fluorinated monoclinic HfO2(-111), with 18.3 F per nm², then modified (O replaced by 2 F: 2.3 per nm²), recoil ejection of HfF from the surface, single trajectory, 11.92 eV kick to the whole HfF group along the outward normal (4 Hf-F and 1 Hf-O surface bonds, Hf 2.01 Å below the topmost atom), 1.31 nm² surface cell at 0 K by r2SCAN molecular dynamics => potential energy change at 15.87 fs 1.97 eV, potential energy change at 35.54 fs 5.30 eV, potential energy change at 59.54 fs 6.68 eV, potential energy change at 92.54 fs 7.84 eV, potential energy change at 131.54 fs 8.51 eV, potential energy change at 170.54 fs 9.17 eV